When an O atom (neighbours Zn at 2.02 Å (which has 4 O), In at 2.12 Å (5 O), In at 2.16 Å (5 O), Zn at 2.26 Å (4 O); 1.61 Å from the defect) at an O vacancy (charge +2; the missing O was bonded to 2 In and 2 Zn; nearest metals Zn at 2.1 Å, Zn at 2.2 Å, In at 2.3 Å, In at 2.8 Å and In at 3.3 Å) in a-InZnO (In:Zn = 1:1) is calculated with r2SCAN (remark: not checked against measurements; a learned potential made the glass; without the cell's charged background, about 0.2 eV higher per unit of positive charge; with the core hole its sign may differ), the O 1s XPS binding energy shift (initial-state approximation) referenced to the mean of all O sites in the defect-free film is 1.10 eV and the initial-state ΔBE(O 1s) vs. the same atom without the defect is 1.06 eV.
We ran HSE06 on r2SCAN geometries on an In atom (bonded to 5 O; 2.64 Å from the defect) at an O vacancy holding two H (charge +2; as one H on metal and a hydroxyl; the missing O was bonded to 3 In; nearest metals In at 2.1 Å, In at 2.1 Å, In at 2.2 Å, In at 3.0 Å and In at 3.5 Å) in amorphous In-Ga-Zn-O (In:Ga:Zn = 4:1:1) (remark: such values missed their lab check, which had only other elements; a learned potential made the glass; the structure isn't a minimum in HSE06) and found that its ¹¹⁵In C_Q is 252 MHz.
We ran ωB97M-V//r2SCAN+rVV10 on the reaction GaCl3* + PEt3(g) → GaCl3(PEt3)* at a top Ga atom (originally bonded to 3 O) on clean β-Ga2O3(010) surface (1.37 nm² cell) (remark: not checked against measurements; a state may be metastable; the surface is metastable, as it has a lower form) and found that its ligand-uptake reaction energy is -1.24 eV.
When an O atom (neighbours Ga at 1.91 Å (which has 4 O), In at 2.11 Å (5 O), In at 2.26 Å (6 O), In at 2.30 Å (6 O)) in amorphous In-Ga-Zn-O (In:Ga:Zn = 10:1:1) (defect-free, quenched sample 6, 1 eV broadening, energy scale calibrated to ZnO's measured peak) is calculated with r2SCAN with a full core hole (remark: not checked against measurements; a learned potential made the glass), the oxygen K-edge photoabsorption cross section at peak 1 of 2 is 1.35 Mb and the maximum cross-section σ_max of O K-edge absorption peak 2 of 2 is 0.79 Mb.
When a vacant O site near the interface of the ZrO2/SiO2 stack on the (001) face of Si (0.4 Å into the amorphous SiO2 from interface 3, the second interface of SiO2 with ZrO2, at a site bonded to 1 Si + 2 Zr) is calculated with HSE06 (remark: one site in one model; not converged with the cell's size; this method missed its lab check), the U_eff (q = +1) is -1.69 eV.
We ran HSE06 on a Si vacancy near the interface of SiO2 on relaxed Si0.5Ge0.5(001) (1.8 Å into the Si0.5Ge0.5 from interface 2, at a site bonded to 1 Ge + 1 O + 2 Si) (remark: one site in one model) and found that its net spin magnetic moment in charge state 0 is 0.00 μB and its shortest distance between neighbouring atoms across the vacancy, O-Si, charge state 0 is 1.69 Å.
When CH3_ad on the IrAl(110) facet terminated by both Al and Ir and already bearing Cl adatoms at an areal density of 7.8 nm⁻² (1.02 nm² cell) is calculated with rev-vdW-DF2 (remark: this method missed its lab check on clean surfaces; the layer rearranges into a higher form than its reference, and a lower one may exist), the E_ads (negative if bound) is -1.18 eV and the adsorption energy relative to that on the clean surface (positive = destabilized) is 0.86 eV.
When adsorbed PH on Al/Ru-terminated RuAl(110) is calculated with rev-vdW-DF2 (remark: this method missed its lab check), the ΔE_form (ref. PH3(g) and H2(g)) is -1.77 eV.
When C on O's site next to Y on Al's site in α-Al2O3 (R-3c) (charge -1, spin 1/2, about C1 symmetry, nucleus: Al with 5 O at 1.85 to 2.04 Å and 1 C at 1.91 Å, 1.91 Å from the atom with the most spin) is calculated with HSE06, the quadrupole coupling constant CQ(²⁷Al) is -14.5 MHz, the nuclear quadrupole coupling asymmetry η is 0.35, the integrated spin magnetization in the atom's Voronoi volume is 0.011 electrons, the Ns↑ − Ns↓ in the atom's PAW sphere is -0.004 electrons, the p-orbital spin population in the atom's PAW sphere is -0.001 electrons and the d contribution to the site's PAW-sphere spin magnetisation is 0.005 electrons.
We ran HSE06 on Co on La's site in hexagonal La2O3 (P-3m1) (charge -1, spin 3/2, about C3v symmetry, nucleus: Co with 4 O at 2.00 to 2.08 Å, part of the defect and with the most spin) (remark: transition-metal guests' couplings missed their lab check; the orbital term is left out, and may be large) and found that its one-third of the trace of the ⁵⁹Co hyperfine tensor is -117 MHz and its axial hyperfine interaction constant b for Co-59 (A∥ = a + 2b) is -44.3 MHz.
We ran HSE06 ΔSCF on r2SCAN+rVV10 geometries on a surface Hf atom (bonded to 4 O, 2 F and H; 1.1 Å below the adsorbate-free surface's top heavy atom) beside intact adsorbed B2H6 on fluorinated monoclinic HfO2(001) surface with 7.6 bridging F atoms per nm² (coverage 0.95 per nm²) (remark: its lab check passed, but had no case like this; one of several forms of this termination; the surface is metastable, as it has a lower form; at best metastable, as a reacted form is lower; less sure for a transition metal in a compound) and found that its Hf 4f7/2 binding energy shift relative to the substrate peak is 0.17 eV.
When an O vacancy with added NH near the interface of SiO2 on the polar faces of 4H-SiC (model 3) (0.8 Å into the amorphous SiO2 from interface 1, the Si face, (0001), of 4H-SiC against SiO2) is calculated with r2SCAN (remark: one site in one model; this method missed its lab check), the length of the N-H bond, charge 0 is 1.013 Å, the nitrogen–hydrogen harmonic stretching wavenumber, charge state 0 is 3521 1/cm, the anharmonic N–H stretch-mode frequency at charge state 0 is 3370 1/cm, the harmonic ν̃(N–D) for defect charge 0 is 2573 1/cm and the anharmonic N–D stretching-mode wavenumber (q = 0) is 2492 1/cm.
When gaseous SbCl2(OtBu) (name: (tert-butoxo)dichloroantimony) is calculated with ωB97M-V//ωB97X-D3(BJ), the contribution of oxygen 2p atomic orbitals to the molecular orbital that loses an electron on vertical ionization is 42 %, the contribution of carbon 2p atomic orbitals to the molecular orbital that loses an electron on vertical ionization is 19 %, the contribution of chlorine 3p atomic orbitals to the molecular orbital that loses an electron on vertical ionization is 17 %, the contribution of antimony 5p atomic orbitals to the molecular orbital that loses an electron on vertical ionization is 9 %, the contribution of antimony 5s atomic orbitals to the molecular orbital that loses an electron on vertical ionization is 6 % and the √⟨r²⟩ of the orbital emptied upon vertical ionization is 2.2 Å.
When antisite arsenic on the boron sublattice in c-boron arsenide (net spin 0 μB at charge +2 and 1 μB at charge +1) is calculated with r2SCAN (remark: such values missed their lab check), the 0 K emission peak width (FWHM) for capture of a CBM electron by the +2 charge state is 0.11 eV and the emission FWHM at 0 K for hole capture in charge state +1 is 0.11 eV.
We ran r2SCAN on a vacancy of Si next to interstitial H in zinc-blende SiGe (F-43m) (an ordered alloy, net spin 2 μB at charge -1 and 1 μB at charge -2) (remark: the spin is unsure; such energies were too low in their lab check) and found that its vertical photoionization energy for electron emission from charge state -2 is 0.24 eV, its vertical emission energy for radiative capture of a hole by the defect in charge state -2 is 0.53 eV and its optical ionization energy (vertical) for hole detrapping from charge -1 is 0.75 eV.
When cobalt in an interstitial position in C-type yttria is calculated with r2SCAN with HSE06 band edges (remark: a lower state may be missing; a charge may not be stable; the carriers may be the host's own; a further charge may be stable), the lower limit of the stable charge states is -2 e.